Calculated properties

Compound  Space group  System  Method  Result
marcasite-type ruthenium dinitride  -  +1.5% [001] uniaxial strain  DFT (PBEsol)  total energy per atom referenced to zero strain 2.400 meV/atom; uniaxial tensile stress (negative in compression) 5.760 GPa
CuGa3P2Se2  P-4m2  -  DFT (r2SCAN)  frequency of the lowest Γ-point optical mode (negative values denote imaginary frequencies) 60.52 cm^-1
GeSn3Ti4Y4  I4mm  -  hybrid DFT (HSE06)  magnetic moment per atom 0.2 μB per atom
GeSi3TaW  Amm2  -  DFT (PBEsol)  formation energy per atom -0.4 eV atom⁻¹
aluminium telluride (Al2Te3)  Cc  -  r²SCAN+D3(BJ)  frequency of the lowest Γ-point optical mode (negative values denote imaginary frequencies) 46.15 cm^-1; average ε_∞ 7.266; isotropically averaged refractive index n(λ → ∞) 2.696
FH2K3  Immm  P = 1.5 GPa  optB88-vdW  frequency of the lowest Γ-point optical mode (negative values denote imaginary frequencies) 106.3 cm^-1
Ba2CoAuN  P4/mmm  -  r²SCAN+rVV10  atomic volume 23 Å^3/atom
Ag2Au2Nb  Cm  -  DFT (PBEsol)  longitudinal wave speed c_L in a polycrystal 3.958 km/s; polycrystalline transverse sound velocity 1.698 km/s; Debye temperature from elastic wave velocities 222.8 K